First-principles data

Formula	Symmetry	Functional	Remark	Result
MgIn5Te8	C2	r2SCAN+rVV10	-	atomic volume 36.0 Å^3/atom
EuNi$_{5}$As$_{3}$	Cmcm	r²SCAN	-	atomic volume 14.7 Å^3/atom
Sr$_{2}$SnSe$_{3}$F$_{2}$	Pnma	r²SCAN	-	modulus of rigidity (G) 25.5 GPa; Young's modulus of elasticity 64.7 GPa; lateral contraction ratio ν 0.27; ρ 5.14 g cm⁻³; K 46.3 GPa; universal anisotropy index A^U 0.21
Pr$_{3}$IrO$_{7}$	Cmcm	r2SCAN shifted to the HSE06 gap	-	refractive index at 589 nm for light polarized along a 2.46; index of refraction for b-polarized light (589 nm) 2.47; refractive index at 589 nm for light polarized along c 2.80
Cr$_{2}$Pt$_{9}$In	P4/mmm	r²SCAN	-	Fermi-level density of states g(E$_{F}$) in the presence of SOC 0.91 per eV per atom
Sc$_{3}$SiC	P4/mbm	r²SCAN	metallic, and in good metals electrons carry most of the heat	K/μ 1.29; P-wave velocity V$_{P}$ 8.30 km/s; transverse sound velocity 5.12 km/s; Debye velocity 5.65 km/s; Debye temperature (Θ$_{D}$) 650 K; minimal lattice thermal conductivity (k$_{min}$) 1.5 W/(m K)
KNa$_{4}$SnSb$_{3}$	P2$_{1}$/c	r2SCAN+SOC	-	magnitude of the valence-band spin splitting 0.00 meV; coefficient α of the SOC-induced valence-band spin splitting 0.00 eV Å; conduction band spin-splitting energy 0.00 meV; conduction-band spin-splitting coefficient α 0.00 eV Å
Ba$_{2}$RuIrGe$_{2}$	P$\bar{4}$m2	r2SCAN+rVV10	-	wavelength of the reflectance dip 580 nm; reflectivity at the dip wavelength 34 %